First-principles data

amorphous InGaZnO4, Zn atom (bonded to 4 O; 2.84 Å from the defect) at interstitial H (charge -1; as H on metal; nearest metals In at 1.8 Å, Zn at 2.0 Å, In at 2.2 Å, In at 2.7 Å and Zn at 2.8 Å)
functional: LAK on r²SCAN geometries
remark: such values missed their lab check; a learned potential made the glass; usually not the lowest form at this charge
electric quadrupole interaction constant C_Q(⁶⁷Zn): 26.9 MHz